DFT (r2SCAN) gives molybdenum germanide (Mo₉Ge) (space group P2/m) a net magnetic moment of 0.00 μB per atom. DFT (r2SCAN) predicts that lanthanum silver ruthenium oxide (LaAgRuO₄) (space group P2₁/c) has a net magnetic moment of 0.00 μB per atom. DFT (r2SCAN) gives LiHfPtAl intermetallic (space group F4̄3m) a net magnetic moment of 0.00 μB per atom. r2SCAN+rVV10 gives Co₃AsP (space group P2₁/m) a net magnetic moment of 0.00 μB per atom. DFT (r2SCAN) predicts that iron cobalt palladium germanide (FeCoPd₃Ge₃) (space group P3̄1m) has a net magnetic moment of 0.00 μB per atom. DFT (r2SCAN) predicts that Cr2Au2C (space group P-3m1) has a net magnetic moment of 0.00 μB per atom. DFT (r2SCAN) gives barium zinc zirconium sulfide (Ba₂ZnZrS₅) (space group Cmc2₁) a net magnetic moment of 0.00 μB per atom. DFT (r2SCAN) gives MoGe₃P₅ (space group P1̄) a net magnetic moment of 0.00 μB per atom. revTPSS predicts that iron cobalt boride (FeCoB) (space group P4/mbm) has a net magnetic moment of 1.04 μB per atom. hybrid DFT (HSE06) predicts that Mg3Al3N5 (space group Pc) has a net magnetic moment of 0.00 μB per atom. r2SCAN+rVV10 predicts that niobium molybdenum manganese phosphide (NbMoMn₃P₅) (space group Pmn2₁) (remark: the magnetic order is undecided) has a net magnetic moment of 0.26 μB per atom. r2SCAN+rVV10 gives MgSi2Se5 (space group P21) a net magnetic moment of 0.00 μB per atom. DFT (r2SCAN) predicts that copper zinc oxide (Cu₃Zn₂O₅) (space group P222) has a net magnetic moment of 0.00 μB per atom. r2SCAN+rVV10 predicts that gallium tin oxide (Ga₂Sn₂O₃) (space group P2/m) has a net magnetic moment of 0.00 μB per atom. r2SCAN+U predicts that strontium nickel oxide (Sr₃NiO₅) (space group Pnma) has a net magnetic moment of 0.00 μB per atom. DFT (r2SCAN) predicts that Li2BaGa2Ge2 (space group R-3m) has a net magnetic moment of 0.00 μB per atom. DFT (r2SCAN) predicts that vanadium tungsten nitride (VWN₃) (space group P3m1) has a net magnetic moment of 0.01 μB per atom. DFT (r2SCAN) predicts that InGa2Ge3 (space group Amm2) has a net magnetic moment of 0.00 μB per atom. r2SCAN+rVV10 gives SnP2S7 (space group P2/c) a net magnetic moment of 0.00 μB per atom. r2SCAN+rVV10 gives MgSiCO₅ (space group Pmmn) a net magnetic moment of 0.00 μB per atom. DFT (r2SCAN) predicts that HfTiMn3Al (space group R3m) has a net magnetic moment of 0.25 μB per atom. r2SCAN+rVV10 gives yttrium bismuth hafnium oxide (YBiHfO₅) (space group P2₁/c) a net magnetic moment of 0.00 μB per atom. DFT (r2SCAN) gives YMo intermetallic (space group R3̄m) a net magnetic moment of 0.00 μB per atom. hybrid DFT (HSE06) predicts that Li₈Mn₃Ge₄O₁₅ (space group Cm) (remark: the magnetic order is undecided) has a net magnetic moment of 0.17 μB per atom. r2SCAN+U predicts that CrVO4 (space group P2/c) has a net magnetic moment of 0.00 μB per atom. r2SCAN+rVV10 predicts that V2AlAs3 (space group Cm) has a net magnetic moment of 0.00 μB per atom. r2SCAN+rVV10 gives chromium niobium selenide (CrNb₃Se₈) (space group P3̄m1) (remark: the magnetic order is undecided) a net magnetic moment of 0.00 μB per atom. r2SCAN+rVV10 predicts that Co₄Pd intermetallic (space group R3̄m) has a net magnetic moment of 1.54 μB per atom. r2SCAN+rVV10 predicts that CuSbSe2 (space group P3m1) has a net magnetic moment of 0.00 μB per atom. r2SCAN+rVV10 gives BaTh₂P₂Se₂ (space group I4̄) a net magnetic moment of 0.00 μB per atom. r2SCAN+U predicts that aluminum vanadium oxide (Al₂VO₄) (space group R3̄m) has a net magnetic moment of 0.00 μB per atom. DFT (r2SCAN) gives radium osmium oxide (RaOs₂O₆) (space group P2₁2₁2₁) a net magnetic moment of 0.00 μB per atom.